First-principles data

1. WO3 (P21/c), As on W's site: DFT-r2SCAN (remark: this charge state isn't settled) Bader charge of the As atom in charge state +3 2.97 e, Bader charge of the As atom in charge state +2 2.91 e, Bader charge of the As atom in charge state -1 2.98 e
2. cubic Zn4SeS3 (#215), substitutional arsenic on the selenium site (AsSe), ordered alloy: DFT-r2SCAN Bader charge of the As atom in charge state -1 -0.85 e